We ran N12-SX on CsRbLi2HfSe4 in P2 and found that its calculated direct gap Eg,dir is 3.763 eV.
We ran DFT (PBEsol) on Ga2SbS in C2/m and found that its mean density of states in a window of roughly ±0.4 eV centred on EF is 0.393 states/eV per atom and its Γ-point frequency of the computational cell's topmost phonon branch is 195.6 cm^-1.
We ran DFT (PBEsol) on Ta2WTi3 in Amm2 and found that its mean density of states in a window of roughly ±0.2 eV centred on EF is 1.373 states/eV per atom, its GH is 57.08 GPa, its isotropic Young's modulus in the Voigt–Reuss–Hill (VRH) scheme is 153.4 GPa, its direction-averaged Drude plasma frequency is 5.036 eV, its directionally averaged resistivity–mean free path product is 7.252 10⁻¹⁶ Ω m² and its polycrystalline Poisson's ratio ν (Hill average) is 0.343.
When LaScAl2 in Fm-3m is calculated with DFT-LDA, the mean density of states in a window of roughly ±0.2 eV centred on EF is 0.388 states/eV per atom and the average electron speed at the Fermi level is 4.146 10⁵ m/s.
We ran DFT (r2SCAN) on In3Ga5P2As6 in R3m (pressurized to 3 GPa) and found that its volume is 23.2 A^3/atom.
We ran DFT (PBEsol) on Sr2ScTaO6 in P4/mmm and found that its formation enthalpy is -3.27 eV atom⁻¹.
We ran DFT (r2SCAN) on ordered AlAs0.6Sb0.4 in Imm2 (keeping the Ga5As3Sb2 lattice) and found that its calculated VBM–CBM gap is 1.03 eV.
We ran DFT (PBEsol) on B2CSe in I-42d (remark: without LO-TO splitting) and found that its ω_max(Γ) is 978 cm^-1.
When Sr2Hf3S8 in C2/m (pressurized to 6 GPa) is calculated with DFT (r2SCAN), the maximum distance from S to its first-shell neighbors is 2.889 Å and the relative change in volume ΔV/V0 is -8.649 %.
We ran DFT (r2SCAN) on SrCu3 in R-3m and found that its intrinsic resistivity at 300 K is 8.7 micro-ohm cm.
When LiLa2RuO6 in P21/c is calculated with HISS (remark: not the ground state), the total magnetic moment per atom is 0.30 Bohr magnetons per atom.
When CsCdTlCl6 in P312 is calculated with DFT (r2SCAN), the formation enthalpy is -1.40 eV atom⁻¹.